First-principles data

| Compound | Space group | System | Functional | Remark | Result |
|---|---|---|---|---|---|
| IrCoNiSi6 | I4mm | (100) surface, 5.7 Å film | GGA-PBE | - | work function 4.8 eV |
| TaSiAs | P4/nmm | - | LDA | - | mean density of states in a window of roughly ±0.2 eV centred on E_F 0.252 states/eV per atom |
| GST-124 | R3m, no. 160 | nanosheet, 1L | rev-vdW-DF2 | doubtful | E_vac − E_CBM 4.4 eV |
| SbGaSe2Te | R3m | sheet, 3 layers | optB88-vdW | doubtful | work function 4.4 eV |